Simulation summary

According to r²SCAN+rVV10//rev-vdW-DF2, the reaction Ni(EtCp)* + H* → Ni* + EtCpH* on Ni/Si-terminated NiSi(010) (axes b < a < c) (EtCpH: 1-ethylcyclopentadiene) (remark: the same calculation in rev-vdW-DF2 missed its lab check; the surface itself rearranges; only an estimate, as no saddle converged) has a ΔE‡ from the separately adsorbed reactants of 2.54 eV.

According to ωB97M-V/SMD//B3LYP-D4, SiGe etching by aqueous HF2⁻ plus NH4⁺ (cluster Si(OH)3-GeH3, Si-Ge bond broken) (microsolvated by 3 additional H2O, c(preassociated etchant) = 1 mol/L, associative path) (remark: this method missed its lab check) has an electronic energy of the post-reaction complex with respect to the separated reactants of -150.2 kJ/mol.

According to B2GP-PLYP-D3(BJ)//ωB97X-D3(BJ), the gas-phase dissociative electron attachment e⁻ + La(NHMe)3 → La(NHMe)2⁻ + NHMe (remark: not checked against measurements) has a thermochemical threshold Eth(0 K) of 3.05 eV.

At the TASK level, V_N near the Al2SiO5/GaN(0001) interface (interface 2: N-polar GaN(000-1) against Al2SiO5, site 3.5 Å into GaN with 4 Ga neighbours) (remark: one site in one model; a metastable level in HSE06; the same calculation in HSE06 missed its lab check) shows a (+1/0) charge transition level above the VBM of GaN of 2.94 eV and a (0/-1) charge transition level above the VBM of GaN of 2.64 eV.

According to LAK on r²SCAN geometries, an O atom (bonded to 4 Zn; 3.42 Å from the defect) at interstitial H (charge -1; as a hydroxyl; nearest metals Zn at 2.2 Å, Zn at 2.3 Å, Zn at 2.4 Å, Zn at 2.4 Å and Zn at 2.5 Å) in amorphous In-Zn oxide (In:Zn = 1:5) (remark: such values missed their lab check; a learned potential made the glass; metals trap two of the electrons, and in HSE06 such forms are almost never as stable as charge +1; includes a lasting rearrangement of the glass) has an oxygen-17 quadrupolar coupling C_Q of 2.15 MHz.

According to RPBE on r²SCAN+rVV10 geometries, Ga (single atom) / free-standing pristine 1L 1T-PtSe2 (remark: the same calculation in r2SCAN+rVV10 missed its lab check; may not be converged; at its deepest site the atom has taken the place of one Pt, which it pushed off) has an E_sheet + E_free atom − E_sheet+atom at the most stable site of 1.93 eV.

According to RPBE//r²SCAN+rVV10, the ligand transfer F* + BCl3 → Cl* + BFCl2, which hands Cl to the added Zr atom (originally bonded to 6 F) on β-ZrF4(100) with one ZrF4 adunit (1.54 nm² surface cell) (remark: not checked against measurements) has an E_ads of the reactant prior to reaction (more negative = stronger binding) of 0.25 eV, an energy of reaction between the separated reactants and the separated products of -0.17 eV, a ΔE from separated reactants to adsorbed products, prior to desorption of 0.16 eV and an E_des of the gaseous product of -0.33 eV.

At the B2GP-PLYP-D3(BJ)//ωB97X-D3(BJ) level, the gas-phase dissociative ionization e⁻ + Si(OMe)3(dmae) → Si(OMe)3 + dmae⁺ (rearranged) + 2 e⁻ (dmae: 2-dimethylaminoethoxo) (remark: not checked against measurements) shows a thermochemical threshold Eth(0 K) of 9.95 eV.

According to DFT-HSE06, N replacing O near the interface of SiO2 on the polar GaN surfaces (SiO2/GaN interface #2 (N-polar, (000-1)), 1.2 Å on the amorphous SiO2 side, bonded to 2 Si) (remark: one site in one model; a metastable level; includes a wider rearrangement of the stack; not converged with the cell's size; this method missed its lab check) has a (+1/0) charge transition level above the VBM of GaN of 2.66 eV, a distance below the GaN CBM of the Fermi level at which charge states +1 and 0 have equal formation energy of 0.55 eV, an E(+1/0) − EV, with EV of amorphous SiO2 of 3.71 eV and an EC − Et (+1/0, a-SiO2) of 3.76 eV.

According to DFT-r2SCAN, ZrO2 (space group P42/nmc) (tetragonal cell, [110] tension, otherwise stress-free) (remark: past the first instability in r2SCAN) has a lateral strain normal to both the tensile axis and [001] at 20% elongation of -5.1 %, a lateral strain normal to both the tensile axis and [001] at 22.5% elongation of -5.7 %, a lateral strain normal to both the tensile axis and [001] at 25% elongation of -6.3 %, a lateral strain normal to both the tensile axis and [001] at 27.5% elongation of -6.9 %, a lateral strain normal to both the tensile axis and [001] at 30% elongation of -7.4 % and a lateral strain normal to both the tensile axis and [001] at 32.5% elongation of -8.0 %.

According to DFT-HSE06, La_Hf–Ta_Hf in HfO2 (space group Pca21) (charge +1, spin 1/2, about C1 symmetry, nucleus: Hf with 7 O at 2.02 to 2.24 Å, 2.09 Å from the atom with the most spin) (remark: a lower, rearranged state exists; the electron may be partly the host's own; the isotropic part lacks core polarization) has a principal component of A(¹⁷⁷Hf) with the smallest absolute value of -23.7 MHz, an intermediate-magnitude principal value of the ¹⁷⁷Hf hyperfine tensor of -25.4 MHz and a hafnium-177 hyperfine interaction tensor eigenvalue farthest from zero of -27.3 MHz.

According to r²SCAN+rVV10, polar Pca2₁ ZrO2 containing Zn on 3.12% of cation sites together with compensating O-site vacancies on 1.56% of O sites ((111) epitaxial film, -2% biaxial strain, alloy modeled by one Zr31ZnO63 SQS) has an average anion off-centring along the polar direction, relative to the fluorite sites of 0.287 angstrom.

According to RPBE//rev-vdW-DF2, the reaction CoCp(CO)2* → Co(CO)2* + (Cp)* on Si-terminated CoSi2(111) precovered with 8.1 Cl per nm² (surface cell area 1.49 nm²) (remark: the surface itself rearranges; a lower path may have been missed; only an estimate, as no saddle converged; DFT didn't follow the whole path; the reactant is unbound in this method, so this means little) has an activation energy from the adsorbed reactant of 2.47 eV.

At the harmonic transition-state theory on optB88-vdW//rev-vdW-DF2 level, HCHO(a) → CH2(a) + O(a) on the Al-terminated (100) face of NiAl (remark: the same calculation in rev-vdW-DF2 missed its lab check on barriers) shows a 200 °C forward rate constant, log10(k/s⁻¹) of 7.3, a 300 °C forward rate constant, log10(k/s⁻¹) of 8.4, a 400 °C forward rate constant, log10(k/s⁻¹) of 9.2, a log10 of the reverse rate constant in s⁻¹ at 300 °C, per site at unit coverages of -5.2 and a log10 of the reactive sticking probability at 300 °C of 0.0.

According to DFT-r2SCAN, molybdenum diffusion along the CSL heterointerface of Ru(0001) and Ti-terminated TiN(111) (commensurate 16:13 interface supercell, rotated 13.9°, TiN strained 0.3%/0.3%) (remark: this method missed its lab check; an idealized interface) has a ΔE_sub of Mo relative to the most stable Mo state there of 0.00 eV and a relative stability of the Mo_Ru–V_Ru pair (energy above the most stable Mo state there) of 1.68 eV.

At the PBEsol at r²SCAN's lattice level, Cl_O–Si_Al in alpha-Al2O3 (space group R-3c) (charge state 0, C1 symmetry) shows an interatomic distance d_Si–O from the defect Si, averaged over 3 adjacent O atoms of 1.745 angstrom.

According to HSE06-D3(BJ)//r²SCAN+rVV10, the reaction Si4H10(g) → Si2H5* + Si2H5* (dissociative adsorption; Si2H5 goes to the Ge rest atom and Si2H5 to the Ge adatom) at an adatom and the nearest rest atom (bare Ge and bare Ge) on clean (111) surface of germanium in its 2×2 adatom reconstruction (1.66 nm² surface cell) (remark: not checked against measurements) has an adsorption energy before reaction, E(adsorbed) − E(separated) of -0.90 eV and a reaction energy ΔE, separated reactants → product of -1.91 eV.

At the RPBE on r²SCAN geometries level, the point defect Rh_Ta in Ta2N (space group P-31m) (remark: not checked against measurements) shows a dissolution energy of Rh with elemental bulk Rh and Ta as reference states of 1.96 eV.

According to r²SCAN ΔSCF on r²SCAN+rVV10 geometries, a C atom (in C6H18N3Si; bonded to 3 H and N; 5.1 Å above the adsorbate-free surface's top heavy atom; one of 5 alike) of reacted SiH(NMe2)3 (split into C6H18N3Si (on Ta) and H (on Ta)) on bare (110)-oriented tantalum surface (adsorbate coverage of 0.81 per nm²) (remark: not checked against measurements; other products may be lower; the hole is probably overscreened in this small cell; a charge-transfer final state, so the main line may lie higher) has a ΔBE(C 1s) vs. C bonded to 3 H and N in SiH(NMe2)3(g) (adsorbate-free surface work function added) of 0.03 eV and a final-state (screening) part of the C 1s shift (relative to C bonded to 3 H and N in gaseous SiH(NMe2)3, after adding the adsorbate-free surface's work function) of -1.61 eV.

According to ωB97M-V/C-PCM//B3LYP-D4, the oxidative attack of aqueous H2O2, accompanied by the F⁻ ion, on the Si–Ge bond of the SiGe model cluster SiH(GeH3)2-GeH3 (3 extra waters included explicitly, relative to the preassociated etchant at 1 M, multistep oxidation path) (remark: this method missed its lab check; the change with temperature is unreliable; ωB97M-V's barriers for Ge and SiGe are far above those from measured etch rates) has a log10 of the Eyring rate constant per bond (s⁻¹) at 80 °C and 1 M preassociated etchant of -2.9.

At the DFT-r2SCAN level, an O atom (bonded to 1 In, 1 Ga and 1 Zn; 3.54 Å from the defect) at an O vacancy (charge 0; the missing O was bonded to 1 In and 2 Zn; nearest metals Zn at 1.6 Å, Zn at 1.7 Å, In at 1.8 Å, Zn at 2.8 Å and In at 3.0 Å) in a-In–Ga–Zn–O with cation ratio In:Ga:Zn = 1:1:4 (remark: such values missed their lab check; a learned potential made the glass) shows an oxygen-17 quadrupolar coupling C_Q of 4.62 MHz and an EFG asymmetry parameter η of 0.86.

At the RPBE level, Bi solute at the Σ19 (116)/[1-10] symmetrical tilt grain boundary of bcc Mo (0.61 nm² per solute atom) (remark: only its sign in r2SCAN was checked against measurements) shows a Rice-Wang change in cleavage work per impurity atom (negative when embrittling), impurity left in place on cleavage of -1.64 eV.

At the HSE06 on r²SCAN geometries level, InAlP2 (P-4m2) with 6.25% of the P sites occupied by S (1.4×10²¹ cm⁻³) (periodically doped ordered alloy, neutral impurities, r2SCAN cell parameters from before doping, excluding SOC) (remark: not checked against measurements) shows an electron–dopant scattering potential (rms matrix element × cell volume) for states 1.11 Å⁻¹ apart and 0.14 eV from the band edge of 64 eV Å³.

At the r²SCAN+rVV10//rev-vdW-DF2 level, adsorbed N2 on Rh(111) (cyclopentadienyl precoverage 1.9 nm⁻²) (surface cell area 1.57 nm²) (remark: the same calculation in rev-vdW-DF2 missed its lab check on clean surfaces; the slab's lower magnetic state isn't used; the clean surface's cell may differ in width) shows a shift in adsorption energy vs. the clean surface (positive if weaker) of 0.03 eV.